Computed values

DFT-r2SCAN predicts that niccolite (NiAs) (+1.5% axial strain in the [0001] direction) has a (ρλ)_ab of 8.776 10⁻¹⁶ Ω m² and a ρλ along the c-axis of 7.749 10⁻¹⁶ Ω m².